DFT results

crystal	symmetry	system	functional	result
SrSe2	C2/c	neutral Sr vacancy, 24-atom cell	r2SCAN	mean outward displacement of first-shell atoms from the defect site 0.003 angstrom; greatest distance moved by any host atom 0.121 angstrom
orthorhombic Pt4 Sc1 Sr2 Zn3	C222	point defect Cu$_{Zn}$ (5-fold site), 1-in-9 replacement	optB88-vdW	density of states N(E) averaged over approximately E$_F$ ± 0.4 eV 0.437 states/eV per atom
hexagonal Al3 Pd1 Ta2	P6$_3$/mmc	-	PET-OMAD-S (machine-learned potential)	mean atomic volume 15.3 Å^3/atom
cubic Ba2 O6 Sc1 Zr1	Fm$\bar{3}$m	point defect Ti$_{Zr}$, 1-in-4 replacement	r2SCAN	cell parameter a 8.340 angstrom; ⟨d$_{NN}$⟩ (dopant site, 6-fold coordination) 1.982 angstrom; relative change in volume per atom -1.757 %